First-principles data

## monoclinic Al1 As1 Ga2 Sb2 (Pm), neutral aluminum vacancy (next to 1 As and 3 Sb), 24-atom cell, from the pure elements
r²SCAN+rVV10 results
remark: doubtful
formation energy: 2.50 eV

## orthorhombic Ca5 Ga2 In1 (Fmmm), neutral calcium-on-indium antisite defect, 32-atom cell, from the pure elements
r²SCAN+SOC results
remark: doubtful: it includes the strain energy of another functional's geometry
formation energy: 2.46 eV

## tetragonal Ge2 Pd1 Rh1 Sr1 (P4/nmm), neutral rhodium vacancy, 30-atom cell, from the pure elements
DFT-PBEsol results
formation energy: 2.15 eV

## rhombohedral Ag1 Ba2 Sr1 (R3m), neutral barium vacancy (3-fold site), 28-atom cell, from the pure elements
hybrid DFT (HSE06) results
remark: doubtful: it includes the strain energy of another functional's geometry
formation energy: 0.66 eV

## triclinic Pd13 Sn2 (P1̄), neutral palladium vacancy (site 3 of 7), 30-atom cell, Pd-rich
MACE-MPA-0 (machine-learned potential) results
formation energy: 0.91 eV

## monoclinic Cd3 Hg2 Te5 (Cm), neutral cadmium vacancy (site 2 of 3), 30-atom cell, from the pure elements
PET-OMat-S+D3(BJ) (machine-learned potential) results
formation energy: 1.96 eV

## ScAg2Sb (P4/mmm), neutral Sb-on-Sc antisite, 32-atom cell, from the pure elements
r²SCAN+SOC results
remark: doubtful: it includes the strain energy of another functional's geometry
formation energy: 3.66 eV

## trigonal At1 Co1 O6 Ra1 (P312), neutral oxygen vacancy, 27-atom cell, from the pure elements
DFT (r2SCAN) results
formation energy: 1.43 eV

## tetragonal Cs3 K1 S2 (P4̄m2), neutral potassium vacancy, 24-atom cell, from the pure elements
DFT (r2SCAN) results
formation energy: 2.67 eV

## triclinic Cd3 K2 P4 Sn1 (P1), neutral copper interstitial defect, 30-atom cell, from the pure elements
optB88-vdW results
remark: doubtful: it includes the strain energy of another functional's geometry
formation energy: 1.19 eV

## tetragonal Al1 Au3 Sr2 Zn4 (P4̄m2), neutral native gold interstitial, 30-atom cell, from the pure elements
DFT (r2SCAN) results
formation energy: 0.57 eV

## Sn2GeS2Se4 (P3m1), neutral H interstitial, 36-atom cell, from the pure elements
r²SCAN+D3(BJ) results
formation energy: -0.08 eV

## Zr6FeSi2 (P31m), neutral Zr vacancy (14-fold site), 27-atom cell, from the pure elements
DFT-PBEsol results
formation energy: 2.93 eV

## tetragonal Nb6 Rh1 W1 (I4/mmm), neutral tungsten vacancy, 32-atom cell, from the pure elements
PET-OMat-S (machine-learned potential) results
formation energy: 1.97 eV

## tetragonal C4 Nb1 Ta1 Ti2 (I4/mmm), neutral carbon vacancy (next to 1 Nb, 1 Ta and 4 Ti), 32-atom cell, from the pure elements
PET-MAD-S 1.6 (machine-learned potential) results
formation energy: 0.98 eV

## tetragonal Ga2 Mn1 Ta1 (P4/mmm), neutral gallium-on-tantalum antisite defect, 32-atom cell, from the pure elements
PET-OMat-S (machine-learned potential) results
formation energy: 0.67 eV